Calculated properties

Formula; System; Method; Remark; Result
wurtzite-structure GaN containing 12.5 at.% zinc and 4.17 at.% molybdenum relative to total cations; single-domain, fully relaxed Ga₄₀Zn₆Mo₂N₄₈ supercell, one special quasi-random structure; r2SCAN+rVV10; not checked against measurements; "elastic stiffness constant C11 329 GPa; elastic stiffness constant C12 133 GPa; elastic stiffness constant C13 99 GPa; elastic stiffness constant C33 347 GPa; elastic stiffness constant C44 84 GPa"
polar orthorhombic (Pca21) ZrO₂ with N on 3.12% of the anion sites and compensating vacancies on 1.56% of the O sites; Zr₃₂O₆₁N₂ cell, single-domain (001) film at +2% equibiaxial strain, index 1 for the long axis and 3 for the direction of polarization with respect to fluorite; DFT (r2SCAN); not checked against measurements; "elastic stiffness constant C11 233 GPa; elastic stiffness constant C22 354 GPa; elastic stiffness constant C33 356 GPa; elastic stiffness constant C23 110 GPa; elastic stiffness constant C13 68 GPa; elastic stiffness constant C12 68 GPa"
polar orthorhombic (Pca21) HfO2 with Ca on 3.12% of the cation sites and compensating vacancies on 1.56% of the O sites; (001) film at +2% biaxial strain, one quasi-random Hf31CaO63 cell, single domain, axis 1 the long one and 3 along the polarization as counted from fluorite; DFT (LDA); not checked against measurements; "elastic stiffness constant C11 323 GPa; elastic stiffness constant C22 378 GPa; elastic stiffness constant C33 358 GPa; elastic stiffness constant C23 117 GPa; elastic stiffness constant C13 101 GPa; elastic stiffness constant C12 109 GPa"
wurtzite Al₀.₆₇Sc₀.₃₃N doped with 16.7% Ga on the cation sites; (0001) film, biaxial strain ε = -2%, one Al₂₄Sc₁₆Ga₈N₄₈ quasirandom cell, no domain walls; DFT (LDA); not checked against measurements; "elastic stiffness constant C11 319 GPa; elastic stiffness constant C12 168 GPa; elastic stiffness constant C13 143 GPa; elastic stiffness constant C33 258 GPa; elastic stiffness constant C44 79 GPa"
polar orthorhombic (Pca21) ZrO2 with Ge on 6.25% of the cation sites; (001) film at -1% biaxial strain, one quasi-random Zr30Ge2O64 cell, single domain, axis 1 the long one and 3 along the polarization as counted from fluorite; DFT (r2SCAN); not checked against measurements; "elastic stiffness constant C11 331 GPa; elastic stiffness constant C22 381 GPa; elastic stiffness constant C33 397 GPa; elastic stiffness constant C23 138 GPa; elastic stiffness constant C13 101 GPa; elastic stiffness constant C12 137 GPa"
vacancy-compensated Bi-doped Pca2₁ HfO₂, Bi on 6.25% of cation sites and vacancies on 1.56% of O sites; no applied stress, random alloy modelled by one Hf₃₀Bi₂O₆₃ SQS, single-domain, axis convention: 1 the longest axis, 3 parallel to P on the fluorite-referenced branch; DFT (LDA); not checked against measurements; "elastic stiffness constant C11 391 GPa; elastic stiffness constant C22 381 GPa; elastic stiffness constant C33 376 GPa; elastic stiffness constant C23 132 GPa; elastic stiffness constant C13 126 GPa; elastic stiffness constant C12 157 GPa"
polar orthorhombic HfO₂ whose cation sites are 12.5% Gd and 6.25% Ge, with 3.12% of the O sites vacant to compensate; no applied stress, random alloy modelled by one Hf₂₆Gd₄Ge₂O₆₂ SQS, single-domain, axis convention: 1 the longest axis, 3 parallel to P on the fluorite-referenced branch; DFT (r2SCAN); not checked against measurements; "elastic stiffness constant C11 320 GPa; elastic stiffness constant C22 361 GPa; elastic stiffness constant C33 362 GPa; elastic stiffness constant C23 123 GPa; elastic stiffness constant C13 103 GPa; elastic stiffness constant C12 130 GPa"
polar orthorhombic (Pca21) HfO2 with Ce on 6.25% of the cation sites; (111) film at -2% biaxial strain, one quasi-random Hf30Ce2O64 cell, single domain, axis 1 the long one and 3 along the polarization as counted from fluorite; DFT (r2SCAN); not checked against measurements; "elastic stiffness constant C11 422 GPa; elastic stiffness constant C22 424 GPa; elastic stiffness constant C33 412 GPa; elastic stiffness constant C23 148 GPa; elastic stiffness constant C13 137 GPa; elastic stiffness constant C12 174 GPa"
wurtzite-structure AlN containing 12.5 at.% zinc and 12.5 at.% titanium relative to total cations; single-domain, fully relaxed Al₃₆Zn₆Ti₆N₄₈ supercell, one special quasi-random structure; DFT (r2SCAN); not checked against measurements; "elastic stiffness constant C11 354 GPa; elastic stiffness constant C12 142 GPa; elastic stiffness constant C13 117 GPa; elastic stiffness constant C33 304 GPa; elastic stiffness constant C44 103 GPa"
polar orthorhombic ZrO₂ (space group 29) with a cation-site Ce fraction of 6.25%; (001) film with εxx = εyy = +3% in the film plane, one quasirandom Zr₃₀Ce₂O₆₄ supercell, monodomain, index 1 for the long axis, index 3 for the polarization direction relative to fluorite; r2SCAN+rVV10; not checked against measurements; "elastic stiffness constant C11 152 GPa; elastic stiffness constant C22 330 GPa; elastic stiffness constant C33 320 GPa; elastic stiffness constant C23 99 GPa; elastic stiffness constant C13 44 GPa; elastic stiffness constant C12 27 GPa"
HfO₂ in the polar orthorhombic Pca2_1 phase; biaxially strained (-3%) (101) film, monodomain state, direction 1 the long axis and direction 3 the polar axis, with P measured from fluorite; DFT (LDA); not checked against measurements; "elastic stiffness constant C11 485 GPa; elastic stiffness constant C22 404 GPa; elastic stiffness constant C33 403 GPa; elastic stiffness constant C23 150 GPa; elastic stiffness constant C13 162 GPa; elastic stiffness constant C12 221 GPa"
polar orthorhombic ZrO₂ whose cation sites are 6.25% La and 3.12% Ti, with 1.56% of the O sites vacant to compensate; no applied stress, random alloy modelled by one Zr₂₉La₂TiO₆₃ SQS, single-domain, axis convention: 1 the longest axis, 3 parallel to P on the fluorite-referenced branch; DFT (PBEsol); not checked against measurements; "elastic stiffness constant C11 310 GPa; elastic stiffness constant C22 344 GPa; elastic stiffness constant C33 337 GPa; elastic stiffness constant C23 116 GPa; elastic stiffness constant C13 100 GPa; elastic stiffness constant C12 124 GPa"